We ran PBEsol on a neutral Ni-on-Al antisite defect (next to 10 Al and 2 Ni) in monoclinic NiAl5 (P2/m, no. 10) (36-atom cell, Al-rich) and found that its formation enthalpy is -0.08 eV.

We ran PBE on a neutral Fe vacancy in marcasite-type FeSe2 (Pnnm) (24-atom cell) (remark: doubtful: the moment doesn't fit the electron count, so bands are partly filled on this k-mesh) and found that its total spin moment ms of the cell is 1.163 μB and its highest spin moment of any atom is 0.326 μB.

We ran HSE06 on an In-on-W substitution (site 1 of 4) in trigonal W4SSe7 (P3m1, no. 156) (1 in 12) (remark: doubtful: the step to a band edge, which was taken from another method's bands, may not hold here) and found that its calculated electronic gap between occupied and empty levels is 0.000 eV.

In the lab, SnS (Pnma) shows a smallest direct gap of 1.3 eV (orthorhombic, approximate). When orthorhombic SnS (Pnma, no. 62) is calculated with PBE0@PBE, the calculated direct band gap is 2.190 eV.

We ran PBE on monoclinic In3AlGa2N6 (Cm, no. 8) (remark: doubtful: it includes the strain energy of another functional's geometry) and found that its excess enthalpy over a mechanical mixture of R3m InGaN2 and R3m InAlN2 is -0.733 meV/atom.

When a neutral Sb-on-Al antisite defect in rhombohedral AlIn3SbAs3 (R3m, no. 160) (32-atom cell, from the pure elements) is calculated with PBEsol, the formation enthalpy is 1.80 eV.

When SnSi5C6 (P3m1) is calculated with HSEsol, the calculated largest gap near EF is 1.461 eV and the calculated electronic gap between occupied and empty levels is 1.461 eV.

We ran r2SCAN on tetragonal Ba2HfZrO6 (P4/mmm, no. 123) and found that its calculated largest gap near EF is 3.834 eV and its calculated electronic gap between occupied and empty levels is 3.834 eV.

We ran HSE06 on TaNbN2 (Imm2) and found that its calculated direct band gap is 1.162 eV.

We ran LDA on ScAlN2 (Cm) and found that its cell volume per atom is 12.0 Å3/atom.

When a (11-20)-oriented trigonal Cd3S2Se surface (P-3m1, no. 164) (3.9 Å film) is calculated with r2SCAN, the EA is 4.18 eV.

We ran PET-MAD-S 1.6 (machine-learned potential) on an As-on-Se substitution (site 3 of 3) in trigonal Hf2Se3Te (P3m1, no. 156) (1 in 12) (remark: doubtful: it includes the strain energy of another functional's geometry) and found that its energy of substitution is 2.00 eV.